(101) surface of α-cristobalite SiO$_{2}$ with 4.9 Q³ silanols per nm², reaction Ge-O-H* + Ti(OMe)4 → Ge-O-Ti(OMe)3* + MeOH (next cycle's ligand exchange; following O-H* + GeCl4 → O-GeCl3* + HCl and then O-GeCl3* + H2O → O-GeCl2(OH)* + HCl and then O-GeCl2(OH)* + H2O → O-GeCl(OH)2* + HCl and then O-GeCl(OH)2* + H2O → O-Ge(OH)3* + HCl; the grafted Ge is bonded to one O of the surface), slab area 1.63 nm² per cell by rev-vdW-DF2//r2SCAN+rVV10 (remark: not checked against measurements) -> ΔE$_{ads}$ of the pre-reaction complex (negative when bound) -1.32 eV, reaction energy after byproduct desorption, relative to the separated reactants -0.63 eV, net energy change from isolated reactants to isolated products at the most favorable site examined -0.74 eV, energy of the adsorbed products relative to the separated reactants, prior to desorption -1.27 eV, energy cost of releasing the product molecule from the surface into the gas phase 0.63 eV